DFT results

With PBEsol, we obtain for monoclinic MgCdZn2O4 (Cm) an average nearest-neighbor distance at the 4-coordinate O site of 2.035 Å.